DFT results

Within HSE06 on r2SCAN geometries, a Zn atom (bonded to 4 O; 3.02 Å from the defect) at interstitial H (charge -1; as a hydroxyl; nearest metals Zn at 2.5 Å, In at 2.6 Å, Zn at 2.6 Å, Zn at 2.9 Å and Zn at 3.0 Å) in non-crystalline In–Ga–Zn oxide with [In]:[Ga]:[Zn] = 1:1:2 (remark: such values missed their lab check; a learned potential made the glass; it may ionize in a larger cell; metals trap two of the electrons, and in HSE06 such forms are almost never as stable as charge +1; includes a lasting rearrangement of the glass) is found to have a C_Q(⁶⁷Zn) of 26.9 MHz. Within r2SCAN + harmonic transition-state theory, oxygen vacancy (V_O) close to the interface between amorphous HfO₂ and amorphous In₂O₃ (0.5 Å into the amorphous In2O3 from interface 2, total charge +1, reaction: H in the O vacancy → the vacancy + H on a nearby anion) (remark: one path at one site in one model; the products have a lower arrangement; only H's modes are counted; no tunnelling; not checked against measurements) is found to have a kinetic isotope effect on the reverse rate constant, kH/kD, at 125 °C of 4.9 and a kinetic isotope effect on the reverse rate constant, kH/kD, at 400 °C of 2.6.